Computed values

According to PBE0-D3(BJ)//ωB97X-D3(BJ), the homogeneous gas reaction in which InHF<sub>2</sub> and AlH<sub>3</sub> swap ligands to yield InH<sub>2</sub>F and AlH<sub>2</sub>F (remark: not checked against measurements) has a ΔH<sub>rxn</sub> at 298 K of -132.0 kJ/mol. According to RPBE, an isolated Ag adatom on Pt(111) under 1.5% biaxial tensile strain (remark: the same calculation in r2SCAN+rVV10 missed its lab check on metal adatoms; the program warned about an electronic state) has an adatom binding energy relative to the free atom (negative = bound) of -2.161 eV. According to r2SCAN meta-GGA, a self-supporting film (orientation (112), thickness 1.13 nm) of NbAs (space group I4<sub>1</sub>md, tetragonal) (thickness: 10 atomic layers, non-equivalent faces, top termination: Nb, top-side adsorbate: O (ordered, 3.2 atoms/nm²), T = 300 K, J ∥ [1-10]) (remark: not checked against measurements; magnetic here, unlike the bulk, perhaps spuriously; functionals differ widely on its moments; very sensitive to the Fermi level) has a ballistic electrical conductance per unit width with a rigid -0.2 eV shift of the Fermi level of 1.72 G₀/nm, a ballistic electrical conductance per unit width with a rigid -0.1 eV shift of the Fermi level of 1.18 G₀/nm, a ballistic electrical conductance per unit width with a rigid +0.1 eV shift of the Fermi level of 1.86 G₀/nm and a ballistic electrical conductance per unit width with a rigid +0.2 eV shift of the Fermi level of 3.12 G₀/nm. According to HSE06 on r2SCAN geometries, interstitial Y in a-C:H (36 at.% H) (+2 charge state, Fermi level at the middle of the gap, averaged over supercells using the most stable site in each) (remark: not checked against measurements; the glass is a bond-switching model; charge or spin leaves the guest in some cells; the glass settled further in some cells) has a dissolution energy with respect to a free Y atom of -2.02 eV.